Calculated properties

DFT (PBEsol) gives InSbSnS in R3m, No. 160 a Voigt–Reuss–Hill shear modulus of 15.08 GPa, an aggregate Young's modulus Y (VRH) of 39.59 GPa, an elastic stiffness c11 of 76.11 GPa, an elastic stiffness c12 of 48.70 GPa, an elastic stiffness c13 of 13.73 GPa and an elastic stiffness c33 of 42.57 GPa.
PET-MAD-S 1.6 (machine-learned potential) predicts that ordered Al₀.₅Ga₁.₅SSe₂ in P1, No. 1 has a Voigt–Reuss–Hill shear modulus of 22.07 GPa, an aggregate Young's modulus Y (VRH) of 54.14 GPa, a frequency of the highest optical mode at Γ in the computed cell of 472.7 1/cm, a Ga₂SSe₂–Al₂SSe₂ mixing energy (Imm2 endmembers as reference) of 1.027 meV atom⁻¹, a Hill-averaged Poisson ratio of 0.227 and an isotropic aggregate V_P of 3.850 km s⁻¹.
SevenNet-l3i5 (machine-learned potential) gives Ni₂AuZn in P4/mmm, No. 123 a Voigt–Reuss–Hill shear modulus of 42.34 GPa, an aggregate Young's modulus Y (VRH) of 115.7 GPa, an elastic stiffness c11 of 185.1 GPa, an elastic stiffness c12 of 128.9 GPa, an elastic stiffness c13 of 125.5 GPa and an elastic stiffness c33 of 164.8 GPa.
PET-OMat-S (machine-learned potential) gives Ru₅Ni₃Ir₃Co in Imm2, No. 44 a Voigt–Reuss–Hill shear modulus of 129.1 GPa, an aggregate Young's modulus Y (VRH) of 331.9 GPa, a frequency of the highest optical mode at Γ in the computed cell of 241.4 1/cm, a Ru₅Ir₆Co–Ru₅Ni₆Co mixing energy (Immm endmembers as reference) of -4.972 meV atom⁻¹, a Hill-averaged Poisson ratio of 0.286 and an isotropic aggregate V_P of 5.551 km s⁻¹.
PET-OMAD-S (machine-learned potential) gives TiRhGe in P6₃/mmc, No. 194 a Voigt–Reuss–Hill shear modulus of 43.92 GPa, an aggregate Young's modulus Y (VRH) of 121.7 GPa, an elastic stiffness c11 of 303.3 GPa, an elastic stiffness c12 of 162.2 GPa, an elastic stiffness c13 of 110.8 GPa and an elastic stiffness c33 of 240.5 GPa.
SevenNet-l3i5 (machine-learned potential) gives KTlCl2 in R3m a Voigt–Reuss–Hill shear modulus of 5.94 GPa, an aggregate Young's modulus Y (VRH) of 15.98 GPa, an elastic stiffness c11 of 23.04 GPa, an elastic stiffness c12 of 13.26 GPa, an elastic stiffness c13 of 12.76 GPa and an elastic stiffness c33 of 32.45 GPa.
DFT (PBEsol) predicts that ordered Ba₀.₂₅Sr₀.₇₅Se₀.₇₅Te₀.₂₅ in Pmmm, No. 47 has a Voigt–Reuss–Hill shear modulus of 25.10 GPa, an aggregate Young's modulus Y (VRH) of 62.61 GPa, a Ba₄Se₃Te–Sr₄Se₃Te mixing energy (Pmmm endmembers as reference) of 5.720 meV atom⁻¹, a Hill-averaged Poisson ratio of 0.247, an isotropic aggregate V_P of 3.924 km s⁻¹ and a transverse wave speed c_T in a polycrystalline solid of 2.274 km s⁻¹.
PET-OMat-S+D3(BJ) (machine-learned potential) predicts that MgHg₂Se₃ in Cm, No. 8 has a Voigt–Reuss–Hill shear modulus of 13.73 GPa, an aggregate Young's modulus Y (VRH) of 37.60 GPa, a Hill-averaged Poisson ratio of 0.369, an isotropic aggregate V_P of 3.191 km s⁻¹, a transverse wave speed c_T in a polycrystalline solid of 1.453 km s⁻¹ and a θ_D from elastic constants of 160.2 K.
PET-OMAD-S (machine-learned potential) predicts that Mg₂PdSn₂ in I4₁/amd, No. 141 has a Voigt–Reuss–Hill shear modulus of 20.41 GPa, an aggregate Young's modulus Y (VRH) of 55.23 GPa, an elastic stiffness c11 of 103.3 GPa, an elastic stiffness c12 of 39.49 GPa, an elastic stiffness c13 of 53.36 GPa and an elastic stiffness c33 of 69.44 GPa.
PET-MAD-S 1.6 (machine-learned potential) predicts that ordered Zn₀.₁₂₅Cd₀.₁₂₅Hg₀.₇₅Te in Pm, No. 6 has a Voigt–Reuss–Hill shear modulus of 13.63 GPa, an aggregate Young's modulus Y (VRH) of 36.71 GPa, a frequency of the highest optical mode at Γ in the computed cell of 167.1 1/cm, a CdHg₃Te₄–ZnHg₃Te₄ mixing energy (Pmn21 endmembers as reference) of 2.037 meV atom⁻¹, a Hill-averaged Poisson ratio of 0.347 and an isotropic aggregate V_P of 2.838 km s⁻¹.
SevenNet-l3i5 (machine-learned potential) gives Ti₃Mo₃Ge₂Si in P6̄2m, No. 189 a Voigt–Reuss–Hill shear modulus of 61.32 GPa, an aggregate Young's modulus Y (VRH) of 166.7 GPa, an elastic stiffness c11 of 285.0 GPa, an elastic stiffness c12 of 163.5 GPa, an elastic stiffness c13 of 159.7 GPa and an elastic stiffness c33 of 243.2 GPa.
PET-OMat-S (machine-learned potential) predicts that Zr4Co5RhNi6 in Fmmm has a Voigt–Reuss–Hill shear modulus of 83.16 GPa, an aggregate Young's modulus Y (VRH) of 213.6 GPa, a frequency of the highest optical mode at Γ in the computed cell of 248.3 1/cm, a Zr₂Rh₃Ni₃–Zr₂Co₃Ni₃ mixing energy (Pmmm endmembers as reference) of 2.889 meV atom⁻¹, a Hill-averaged Poisson ratio of 0.284 and an isotropic aggregate V_P of 5.623 km s⁻¹.
PET-OMAD-S (machine-learned potential) gives Ti₃CuPt₂ in P4/mmm, No. 123 a Voigt–Reuss–Hill shear modulus of 66.24 GPa, an aggregate Young's modulus Y (VRH) of 175.5 GPa, an elastic stiffness c11 of 245.3 GPa, an elastic stiffness c12 of 118.9 GPa, an elastic stiffness c13 of 134.8 GPa and an elastic stiffness c33 of 234.0 GPa.
HISS predicts that Ca₃SO₅ in Imm2, No. 44 has a Voigt–Reuss–Hill shear modulus of 35.51 GPa, an aggregate Young's modulus Y (VRH) of 92.43 GPa, a frequency of the highest optical mode at Γ in the computed cell of 1015 1/cm, a Hill-averaged Poisson ratio of 0.301, an isotropic aggregate V_P of 6.462 km s⁻¹ and a transverse wave speed c_T in a polycrystalline solid of 3.446 km s⁻¹.
MACE-MPA-0 (machine-learned potential) gives Ti₂PdSi₂ in P4/mbm, No. 127 a Voigt–Reuss–Hill shear modulus of 70.59 GPa, an aggregate Young's modulus Y (VRH) of 182.5 GPa, an elastic stiffness c11 of 217.4 GPa, an elastic stiffness c12 of 86.14 GPa, an elastic stiffness c13 of 126.2 GPa and an elastic stiffness c33 of 211.4 GPa.
EAM (force field) gives Ni₃Al₂ in Fdd2, No. 43 a Voigt–Reuss–Hill shear modulus of 54.19 GPa, an aggregate Young's modulus Y (VRH) of 147.0 GPa, a Hill-averaged Poisson ratio of 0.356, an isotropic aggregate V_P of 6.024 km s⁻¹, a transverse wave speed c_T in a polycrystalline solid of 2.847 km s⁻¹ and a θ_D from elastic constants of 423.5 K.